Calculated properties

At the PBE+D3 level, the (101) surface of defect stannite ZnIn2Se4 (I-42m) (5.1 Å film) shows an IP of 6.18 eV. At the HSEsol level, the rhombohedral AlGaMgO4(11-20) surface (R3m) (film thickness 4.8 Å) shows an IP of 7.69 eV. According to r²SCAN+D4, a 2D form of rhombohedral antimony tribromide (SbBr3) (R-3) (layer count 2) has an IP of 6.99 eV. At the RPBE level, the (100) surface of ZrO2 (Pca21) (8.0 Å film) (remark: doubtful: the cells may differ in a second way, such as a distortion that only some of them made, so their differences needn't come from the stated change) shows an IP of 6.83 eV. At the DFT-PBEsol level, the tetragonal CuBiOTe(100) surface (P4/nmm) (film thickness 8.0 Å) shows an IP of 3.81 eV. At the vdW-DF-C09 level, a sheet of Ga3Se2S (Cm) (1 layer) (remark: doubtful) shows an IP of 5.97 eV. According to DFT-PBE, the monoclinic ordered Hf0.5Zr0.5O2(010) surface (Pc) (film thickness 10.6 Å) has an IP of 7.04 eV. According to DFT-PBEsol, the (110) surface of MgO (Fm-3m) (16.4 Å film) has an IP of 4.68 eV. Measurements on MgO (Fm-3m) find an ionisation energy of 6.7 eV (MIES). At the DFT-PBEsol level, the (010) surface of BaH2 (Pnma) (8.2 Å film) shows an IP of 3.62 eV. According to RPBE, the tetragonal ordered Mg0.75Zn0.25S(110) surface (P4/mmm) (film thickness 5.1 Å) has an IP of 5.30 eV. According to RPBE+D3, the (11-20) surface of InGaNSb (P3m1) (3.9 Å film) has an IP of 4.65 eV. At the HSE06@PBE level, the wurtzite aluminum arsenide(11-20) surface (P6_3mc) (film thickness 6.0 Å) shows an IP of 5.85 eV. As measured, AlAs (F-43m) has an ionisation energy of 6 eV. At the DFT-r2SCAN level, a sheet of Sn2GeS2Se4 (remark: doubtful) shows an IP of 6.02 eV. At the DFT-PBEsol level, the phenacite-type germanium nitride(0001) surface (film thickness 4.7 Å) shows an IP of 6.16 eV. At the DFT (LDA) level, the (100) surface of AgLiS (Cmcm) (4.5 Å film) shows an IP of 5.72 eV. At the DFT-r2SCAN level, a 2D form of monoclinic hafnium trisulfide (HfS3) (P2_1/m) (layer count 2) shows an IP of 6.20 eV. At the DFT (LDA) level, a 2D form of orthorhombic ordered Sn0.5Ge0.5Se (Pmc2_1) (layer count 2) (remark: doubtful) shows an IP of 5.13 eV. According to PBE+D4, a sheet of In2TeSe (R3m) (1 layer) (remark: doubtful) has an IP of 5.29 eV. At the DFT (LDA) level, the zinc blende gallium arsenide(110) surface (F-43m) (film thickness 4.1 Å) shows an IP of 5.44 eV. When it is measured, the ionisation energy is 5.47 eV ((110) face, 300 K, photoelectric threshold). According to rSCAN, the trigonal ordered Ga0.5Al0.5P(11-20) surface (P3m1) (film thickness 5.8 Å) has an IP of 6.04 eV. According to DFT-r2SCAN, the (11-20) surface of In2Al3P4As (R3m) (4.0 Å film) has an IP of 5.95 eV. At the DFT-PBEsol level, the (100) surface of orthorhombic silica (SiO2) (Pna2_1) (film thickness 5.1 Å) shows an IP of 8.43 eV. As measured, SiO2 (amorphous) has an ionisation energy of 9.4 eV. At the PBE+D3(BJ) level, a sheet of SnGe2Si3P6 shows an IP of 5.63 eV. According to DFT (LDA), the orthorhombic ordered Sn0.5Si0.5O2(100) surface (Pmn2_1) (film thickness 7.4 Å) has an IP of 6.55 eV.